| Compound | Symmetry | System | Functional | Electron affinity χ [eV] |
|---|---|---|---|---|
| ordered Ga0.25Al0.75Sb | P-43m | (110) surface plane, GaAlSb2 termination above Al2Sb2, from the bulk band edges | HSE06 | 4.01 |
| Sr2MgBiSb | Cmc21 | (130) surface plane, Sr termination above Mg, from the bulk band edges | r2SCAN+rVV10 | 2.17 |
| Ba2H3Br | P-3m1 | (10-10) surface plane, half a layer of HBr termination above BaH, from the bulk band edges | HSE06 | 1.64 |
| BaPdF5 | C2/c | (100) surface plane, F termination above F and BaPdF, from the bulk band edges | r2SCAN | 6.63 |
| orthorhombic perovskite barium plutonate | - | (010) surface plane, O termination above Pu, from the bulk band edges | HSE06 | 1.63 |
| Cu2SiTe3 | Cc | (021) surface plane, Te termination above Cu, Te and Si, from the bulk band edges | HSE06 | 3.67 |
| Ca2ZrTiN4 | P2/m | (10-1) surface plane, N termination above CaZr, from the bulk band edges | r2SCAN | 2.56 |
| GaMoO4 | I41md | (110) surface plane, half a layer of O termination above half a layer of O, GaMo, 2 O, 2 O and GaMo, from the bulk band edges | r2SCAN+U | 5.36 |
| Sr3As4 | Fdd2 | (100) surface, ending in 2 As over 3 Sr, from the bulk band edges | r2SCAN+rVV10 | 3.18 |
| ZnGa2GeN4 | I-42m | (101) surface plane, half a layer of Zn termination above N, from the bulk band edges | HSE06 | 3.46 |
| KAlH4P4O14 | P-1 | (010) surface plane, half a layer of KH2 termination above O, from the bulk band edges | r2SCAN+rVV10 | 0.07 |
| Zn2GeAs4 | Pnma | (001) surface plane, 2 As termination above 2 Zn, from the bulk band edges | HSE06 | 4.12 |